Simulation summary

- TS2 for Si–O cleavage in Si(OH)3-OSi(OSiH3)3 (SiO2 cluster model) by HF + H3O⁺ in water, 3 further explicit waters, etchant at 1 mol/L, its parts already together, associative path; at this point: H transfer: B3LYP-D4/C-PCM Si–O_LG distance (LG: leaving group) 1.833 Å, imag. freq. (abs. value) 447 cm-1
- RuO2 (P4_2/mnm), one Cl atom captured by the Ru monovacancy: RPBE on rescaled r2SCAN geometries (remark: not checked against measurements; run without spin, though r2SCAN would give the crystal moments) log10 of the vacancy concentration per host atom required to trap 50% of the Cl at 100 °C -34.5, log10 of the vacancy concentration per host atom required to trap 50% of the Cl at 400 °C -19.2, log10 of the vacancy concentration per host atom required to trap 50% of the Cl at 800 °C -12.2
- Ta(110) with a terrace F coverage of 7.3 nm⁻², etch step *TaOF + *F → TaOF2(g) (the Ta is an adatom, and takes F from the terrace), A = 1.23 nm² per surface cell: r2SCAN+rVV10 (remark: not checked against measurements) ΔE to the adsorbed final state, prior to desorption 0.28 eV
- Mo-site-doped 2H-MoS2 (P63/mmc) with an atomic ratio Fe/(Mo + Fe) of 4.17% (7.7×10²⁰ cm⁻³), bulk layered crystal, periodic neutral dopants, undoped r2SCAN+rVV10 lattice, site symmetry mm2, no SOC: TASK on r2SCAN+rVV10 geometries (remark: not checked against measurements; another form is close in energy, and other methods may prefer it) doping-induced valence band edge shift (aligned at the host cores) 0.016 eV, spectral weight retained by the valence band edge 65 %, VBM weight on Fe 6.8 %, exchange splitting of the valence band maximum (minority minus majority spin) -0.058 eV, ΔEC on doping (host-core aligned) 0.004 eV, unfolded spectral weight of the conduction band minimum 80 %
- h-BN (P6_3/mmc), C_B-C_N complex, at the measured lattice, charge +1, spin 1/2, about C2v symmetry, nucleus: N with 3 B at 1.43 to 1.46 Å, 4.28 Å from the atom with the most spin: HSE06 hybrid DFT ¹⁴N HFC principal value Aii (lowest in magnitude) -0.10 MHz, ¹⁴N A-tensor eigenvalue of intermediate magnitude -0.27 MHz, largest-magnitude principal component of the nitrogen-14 hyperfine interaction 3.95 MHz, core contribution to A_iso(¹⁴N) -1.44 MHz
- WSi2 (I4/mmm), one He atom captured by the Si monovacancy, He coordination: 9 Si + 5 W: r2SCAN meta-GGA QTAIM atomic charge q(He) -0.12 e, Bader atomic volume of helium 4.8 Å3
- otherwise H-passivated Ge(001)-2×1 surface, reaction GeCl4(g) → GeCl3* + Cl* (dissociative adsorption; GeCl3 goes to the Ge atom and Cl to the Sn atom) at the two atoms of one dimer (bare Ge and bare Sn), lateral cell area of 2.56 nm²: r2SCAN+rVV10 (remark: this method missed its lab check on barriers; the saddle covers only part of the step) energy barrier measured from the adsorbed state 0.39 eV, apparent barrier referenced to separated reactants -0.08 eV
- non-crystalline HfO2 on top of a single WSe2 monolayer, Hf atom (bonded to 6 O at 1.96 to 2.23 Å; 4.9 Å from the defect's centre; 2.9 Å into the amorphous HfO2 from the interface) at interstitial H (charge +1; 1.7 Å into the amorphous HfO2 from the interface) in a stack: r2SCAN ΔSCF on HSE06+D3(BJ) geometries (remark: atoms' shifts narrowly missed their lab check; one small model of the interface; includes a wider rearrangement of the stack; the frozen core made Hf's shifts 21% too large in test molecules) EB − ⟨EB⟩ for Hf 4f (average taken inside the amorphous HfO2 without the defect) 0.21 eV
- reaction Cu(acac)2(g) + 6 Al(CH3)2Cl(g) → CuAl(s) + 2 Al(acac)(CH3)2(g) + 3 Al(CH3)Cl2(g) + 5 CH3(g), acac: acetylacetonate: optB88-vdW//rev-vdW-DF2 (remark: this method missed its lab check, putting depositions too far uphill) electronic energy of reaction 3.80 eV, free energy of reaction, ΔGr, at 200 °C and a partial pressure of 1 bar for each gas 1.84 eV, free energy of reaction, ΔGr, at 300 °C and a partial pressure of 1 bar for each gas 1.52 eV, free energy of reaction, ΔGr, at 400 °C and a partial pressure of 1 bar for each gas 1.19 eV
- N replacing O near the interface of SiO2 on the polar Al0.25Ga0.75N surfaces, 2.1 Å on the SiO2 side of interface 2 (N-face Al0.25Ga0.75N(000-1)/a-SiO2), 1 Ga + 1 Si coordinated site: HSE06 hybrid DFT (remark: one site in one model) M_tot (spin) for charge state +1 0.00 μ_B, minimum bond length at the N atom (N–O bond), charge state +1 1.476 Å, partial charge of the nitrogen atom from intrinsic atomic orbitals, charge state +1 -0.60 e
- extra F atom at an interstitial site in an m-HfO2(010) stack between TiN(001) electrodes, O-enriched by 7.5 per nm², defect in the m-HfO2 layer, 10.8 Å away from the electrode's terminating plane at interface 2, at a density of 9.4 × 10¹³ cm⁻²: HSE06 hybrid DFT (remark: one site in one model; far spins add noise; only one void was searched; not checked against measurements) formation energy at the metal gate Fermi level, chemical potential from F2 molecules -1.79 eV
- Si3N4 on polar GaN surfaces, N atom (bonded to 2 Si at 1.72 to 1.77 Å and 1 Ga at 1.97 Å; 0.0 Å from the defect's centre; 1.3 Å into the amorphous Si3N4 from the interface at the Ga face (0001) of GaN) at an N dangling bond (backed by two Si and one Ga) (charge -1; 1.3 Å into the amorphous Si3N4 from the interface at the Ga face (0001) of GaN) in a stack: r2SCAN ΔSCF on HSE06 geometries (remark: atoms' shifts narrowly missed their lab check; one small model of the interface; includes this model's interface dipole) N 1s binding energy shift referenced to the average in the interior of defect-free GaN -0.67 eV